Computed values

- Ag2ZnIn (space group I4/mmm), Au substituting for Ag, 1 in 16: GGA-PBEsol substitution energy -0.3 eV
- Pd2Te2SeS (space group P3m1), sheet, 1 layer: rVV10 formation energy -0.2 eV/atom